{"compound": "FeAu2", "space_group": "I4/mmm", "method": "DFT-r2SCAN", "absolute value of the spin moment μS at the Fe site (SOC included) [Bohr magnetons]": 3.28}
{"compound": "Ni4Pd5Pt2", "space_group": "C2/m", "method": "DFT-r2SCAN", "absolute value of the spin moment μS at the Ni site (SOC included) [Bohr magnetons]": 1.05, "absolute value of the spin moment μS at the Pd site (SOC included) [Bohr magnetons]": 0.28, "absolute value of the spin moment μS at the Pt site (SOC included) [Bohr magnetons]": 0.38, "total ms (with SOC) [μB per formula unit]": 5.97}
{"compound": "Br₈Li₂NpSn", "space_group": "P1̄", "method": "r²SCAN+rVV10", "absolute value of the spin moment μS at the Np site (SOC included) [Bohr magnetons]": 2.82, "total ms (with SOC) [μB per formula unit]": 2.88}
{"compound": "C₃Na₄NpO₁₁", "space_group": "Cc", "method": "r²SCAN+U", "absolute value of the spin moment μS at the Np site (SOC included) [Bohr magnetons]": 0.81, "total ms (with SOC) [μB per formula unit]": 0.95}